formula, space group, case, functional, remark, result
W3Mo2GeSi9, Fmm2, "neutral Mo vacancy, 45-atom cell", HSE12s, -, electronic density of states near the Fermi level (within about 0.4 eV) 0.091 states/eV per atom
Ta₃Nb₅P₈, Cm, "C substitutional on P (site 4 of 8), 1 in 16", r2SCAN+SOC, -, electronic density of states near the Fermi level (within about 0.4 eV) 0.297 states/eV per atom
Ti2InN, R3m, "neutral H interstitial, 28-atom cell", hybrid DFT (HSE06), -, electronic density of states near the Fermi level (within about 0.4 eV) 0.364 states/eV per atom
YRh₃Cu₂, P6/mmm, "neutral O interstitial, 36-atom cell", DFT (r2SCAN), -, electronic density of states near the Fermi level (within about 0.4 eV) 0.874 states/eV per atom
Yb4Rh7Sb6, Im-3m, "In substituting for Sb, 1 in 24", DFT (PBEsol), doubtful: two programs disagree under PBEsol, electronic density of states near the Fermi level (within about 0.4 eV) 3.843 states/eV per atom
Ru₂Al₁₁Pb, Imm2, close pair, DFT (PBEsol), -, electronic density of states near the Fermi level (within about 0.4 eV) 0.363 states/eV per atom; defect–defect interaction energy (negative if attractive) 0.188 eV
Nb6WCN6, P3m1, "Ta substituting for Nb (site 2 of 6), 16.7% Ta", DFT (r2SCAN), -, electronic density of states near the Fermi level (within about 0.4 eV) 0.129 states/eV per atom
Mn₆Cu₅AuGa₆, P6̄2m, middle pair, DFT (r2SCAN), -, electronic density of states near the Fermi level (within about 0.4 eV) 0.434 states/eV per atom; electron spin polarization in an energy window around EF -52.69 %; M_tot per cell 44.64 μ_B; maximum site-projected spin moment 3.972 μ_B
Fe₂CoRu₅Ga₈, I4/mmm, -, BEEF-vdW, -, electronic density of states near the Fermi level (within about 0.4 eV) 0.777 states/eV per atom; electron spin polarization in an energy window around EF -30.99 %; maximum site-projected spin moment 1.947 μ_B
MgY₂, P4/mmm, -, WC, -, electronic density of states near the Fermi level (within about 0.4 eV) 1.307 states/eV per atom
CaHf₂Ni₉, R3̄m, -, DFT (PBEsol), -, electronic density of states near the Fermi level (within about 0.4 eV) 1.069 states/eV per atom; electron spin polarization in an energy window around EF -5.35 %; maximum site-projected spin moment 0.082 μ_B
Ti₃ZnN₂, P6₃/mmc, "neutral vacant Zn site, 48-atom cell", HSE12s, -, electronic density of states near the Fermi level (within about 0.4 eV) 0.421 states/eV per atom
HfNb₂VC₄, I4/mmm, "neutral vacant Hf site, 32-atom cell", DFT (r2SCAN), -, electronic density of states near the Fermi level (within about 0.4 eV) 0.341 states/eV per atom
Y₈Te, P6̄2m, "neutral Te self-interstitial, 27-atom cell", DFT (r2SCAN), -, electronic density of states near the Fermi level (within about 0.4 eV) 1.076 states/eV per atom
Pt₁₀PbGeP₂, I4/mmm, -, DFT (LDA), -, electronic density of states near the Fermi level (within about 0.4 eV) 0.417 states/eV per atom
Ta₃NbP₄, Pmm2, "neutral vacant P site (site 1 of 4), 32-atom cell", r2SCAN+rVV10, -, electronic density of states near the Fermi level (within about 0.4 eV) 0.274 states/eV per atom